Q: What does LAK on r²SCAN geometries give for 4H-SiC:Al (P63mc, [Al] = 1.3×10²¹ cm⁻³, 2.78% of Si sites) (neutral dopants periodically arranged on hexagonal sites (4 C neighbors, symmetry 3m), undoped lattice constants from r2SCAN, SOC omitted) (remark: not checked against measurements; another form is close in energy, and other methods may prefer it)?
A: The Fermi velocity relative to that of the undoped band, corrected for supercell zone folding is 0.91, the spectral weight of the band crossing EF after unfolding is 78 %, the Al character of the band at the Fermi surface is 3.6 % and the Fermi-surface band character from the original atom on the dopant site, before substitution is 0.7 %.

Q: What does TASK on r²SCAN geometries give for β-Ga2O3 (C2/m) with Ti on 4.17% of the Ga sites (1.6×10²¹ cm⁻³) (periodic array of neutral dopants, site beside 6 O, at the undoped r2SCAN lattice, site symmetry m, no spin-orbit coupling) (remark: not checked against measurements)?
A: The relative conduction band velocity at EF assuming one electron per dopant (doped over undoped, with the dopant-array band-folding correction) is 0.97, the fraction of spectral weight remaining in the unfolded conduction band at the one-electron-per-dopant filling level is 95 %, the site-projected CB weight on Ti (at the filling level for 1 electron/dopant) is 1.8 % and the projected weight of the undoped conduction band on the atom to be replaced, at the level one electron per dopant would reach is 2.1 %.

Task: estimate the r²SCAN result for InGaZnO4 (R3m) containing 3.1×10²¹ cm⁻³ of Sn_Ga defects (25% of Ga sites) (Ga and Zn ordered into separate layers, periodic impurities in the neutral charge state, lattice vectors from r2SCAN before doping, SOC off) (remark: not checked against measurements).
Answer: Fermi velocity relative to that of the undoped band, corrected for supercell zone folding 0.95, spectral weight of the band crossing EF after unfolding 82 %, Sn character of the band at the Fermi surface 15 % and Fermi-surface band character from the original atom on the dopant site, before substitution 4.3 %

Task: estimate the r²SCAN result for bulk Ge (Fd-3m) containing Sb_Ge defects at a site fraction of 1.56% (6.8×10²⁰ cm⁻³) (neutral dopants in a periodic supercell, undoped r2SCAN lattice parameters, without SOC, CBM taken at L) (remark: not checked against measurements).
Answer: Fermi velocity relative to that of the undoped band, corrected for supercell zone folding 1, spectral weight of the band crossing EF after unfolding 98 %, Sb character of the band at the Fermi surface 3.2 % and Fermi-surface band character from the original atom on the dopant site, before substitution 1.6 %

Task: estimate the LAK on r²SCAN geometries result for 4H-SiC:As (P63mc, [As] = 1.0×10²¹ cm⁻³, 2.08% of Si sites) (uncharged dopants in a regular array, each on a quasi-cubic site next to 4 carbon atoms, r2SCAN lattice as before doping, 3m symmetry at the dopant, SOC ignored) (remark: not checked against measurements; another form is close in energy, and other methods may prefer it).
Answer: Fermi velocity relative to that of the undoped band, corrected for supercell zone folding 0.95, spectral weight of the band crossing EF after unfolding 95 %, As character of the band at the Fermi surface 6.9 % and Fermi-surface band character from the original atom on the dopant site, before substitution 1.3 %

Q: What does TASK on r²SCAN geometries give for heavily tellurium-doped 3C-SiC (F-43m) with 1.56% carbon-site substitution (7.6×10²⁰ cm⁻³) (periodically doped with neutral impurities, r2SCAN cell parameters from before doping, excluding SOC) (remark: not checked against measurements)?
A: The Fermi velocity relative to that of the undoped band, corrected for supercell zone folding is 1, the spectral weight of the band crossing EF after unfolding is 70 %, the Te character of the band at the Fermi surface is 3.8 % and the Fermi-surface band character from the original atom on the dopant site, before substitution is 0.4 %.

Task: estimate the r²SCAN result for ZnO (P63mc) with H on 2.08% of the O sites (8.8×10²⁰ cm⁻³) (periodic array of neutral dopants, at the undoped r2SCAN lattice, site symmetry 3m, no spin-orbit coupling) (remark: not checked against measurements; another form is close in energy, and other methods may prefer it).
Answer: Fermi velocity relative to that of the undoped band, corrected for supercell zone folding 0.91, spectral weight of the band crossing EF after unfolding 91 %, H character of the band at the Fermi surface 0.6 % and Fermi-surface band character from the original atom on the dopant site, before substitution 1.2 %

Q: What does LAK on r²SCAN geometries give for bulk Ge (Fd-3m) containing P_Ge defects at a site fraction of 1.85% (8.1×10²⁰ cm⁻³) (neutral dopants in a periodic supercell, undoped r2SCAN lattice parameters, without SOC, CBM taken at L) (remark: not checked against measurements)?
A: The Fermi velocity relative to that of the undoped band, corrected for supercell zone folding is 0.95, the spectral weight of the band crossing EF after unfolding is 87 %, the P character of the band at the Fermi surface is 8.0 % and the Fermi-surface band character from the original atom on the dopant site, before substitution is 1.9 %.